Calculated properties

Au5Sb (C2/m) by r²SCAN -> reflectance at a wavelength of 450 nm 61 %, reflectance at a wavelength of 550 nm 68 %, reflectance at a wavelength of 633 nm 69 %, reflectance at a wavelength of 650 nm 69 %
Rh-Pt-Al compound RhPt8Al2 (C2/m, No. 12) by r²SCAN -> reflectance at a wavelength of 450 nm 62 %, reflectance at a wavelength of 550 nm 66 %, reflectance at a wavelength of 633 nm 69 %, reflectance at a wavelength of 650 nm 70 %